interstitial H near the interface of SiO2 on Si(001), 0.6 Å into the amorphous SiO2 from interface 1, bonded to 2 Si at charge +1, bonded to 1 Si at charge -1 by r²SCAN (remark: one site in one model; a metastable level in HSE06; its rebonding leaves an atom further out short of a bond; the same calculation in HSE06 missed its lab check) → defect level (0/-1) above E_V of silicon 0.61 eV
interstitial O near the interface of HfO2/SiO2 on Si(110), within the amorphous SiO2 layer, 0.7 Å from its boundary with the upper (110) face of Si (interface 1), q = 0: bound to 2 Si, q = -2: bound to 2 Si by TASK (remark: one site in one model; a metastable level in HSE06; its rebonding leaves an atom further out short of a bond; its depth differs with its charge; the same calculation in HSE06 missed its lab check) → defect level (-1/-2) above E_V of silicon 1.00 eV
P_Si–H complex near the Si(001)/Si4O5N2 interface, located in Si, interface 1 at a distance of 3.5 Å by r²SCAN (remark: one site in one model; its depth differs with its charge; the same calculation in HSE06 missed its lab check) → defect level (+2/0) above E_V of silicon 0.08 eV
nitrogen on the silicon site near the HfO2/silicon(001) interface, depth 2.1 Å in the Si, upper (001) face against HfO2, interface 1 by HISS (remark: one site in one model; includes a wider rearrangement of the stack; its depth differs with its charge; the same calculation in HSE06 missed its lab check) → defect level (+1/0) above E_V of silicon 0.43 eV